{"formula": "La2ScTiO6 (lanthanum scandium titanium oxide)", "sg": "P4/mmm", "xc": "RPBE", "remark": "doubtful", "density of states within about 0.2 eV of the Fermi level [states/eV per atom]": 0.391, "spin polarisation near the Fermi level [%]": 41.74, "largest spin moment on one atom [μB]": 0.330}
{"formula": "intermetallic Fe2CoCu", "sg": "P2/m", "case": "under biaxial strain of +1.2% in the (001) plane", "xc": "PBEsol", "density of states within about 0.2 eV of the Fermi level [states/eV per atom]": 0.899, "mean Fermi velocity [10⁵ m/s]": 2.892, "spin polarisation near the Fermi level [%]": -56.46, "largest spin moment on one atom [μB]": 2.544}
{"formula": "FeCo6Pt", "sg": "P4/mmm", "case": "-0.75% biaxial strain in the (110) plane", "xc": "revPBE", "density of states within about 0.2 eV of the Fermi level [states/eV per atom]": 1.143, "spin polarisation near the Fermi level [%]": -64.24, "largest spin moment on one atom [μB]": 2.506}
{"formula": "IrCoNiSi6 (iridium cobalt nickel silicide)", "sg": "P3m1", "xc": "PBEsol", "density of states within about 0.2 eV of the Fermi level [states/eV per atom]": 0.231}
{"formula": "intermetallic TiW2", "sg": "Cmmm", "case": "under biaxial strain of +0.75% in the (001) plane", "xc": "revPBE", "density of states within about 0.2 eV of the Fermi level [states/eV per atom]": 1.009, "energy relative to the unstrained cell [meV/atom]": 1.874, "mean in-plane stress, positive in tension [GPa]": 2.297}
{"formula": "intermetallic HfScAuGa", "sg": "F-43m", "case": "lattice parameters set to LuScAuGa values", "xc": "LDA (VWN)", "density of states within about 0.2 eV of the Fermi level [states/eV per atom]": 1.294, "mean Fermi velocity [10⁵ m/s]": 2.007}
{"formula": "YbAu2In", "sg": "Fm-3m", "case": "+0.75% biaxial strain in the (111) plane", "xc": "PBEsol", "density of states within about 0.2 eV of the Fermi level [states/eV per atom]": 0.372, "mean Fermi velocity [10⁵ m/s]": 9.954, "energy relative to the unstrained cell [meV/atom]": 1.004, "mean in-plane stress, positive in tension [GPa]": 1.103}
{"formula": "PtTaS2Se2", "sg": "P-3m1", "case": "under biaxial strain of -0.5% in the (0001) plane", "xc": "MS2", "density of states within about 0.2 eV of the Fermi level [states/eV per atom]": 0.313}